{"compound": "α-cristobalite SiO2(101) with 4.9 single silanols per nm²", "system": "C atom (bonded to 3 C and Y; one of 3 alike) of intact adsorbed Y(EtCp)3, coverage 0.61 per nm²", "method": "HSE06 ΔSCF on r2SCAN+rVV10 geometries", "remark": "not checked against measurements", "core-level C 1s binding-energy shift (relative to C bonded to 3 C and Y in gaseous Y(EtCp)3) [eV]": -0.51}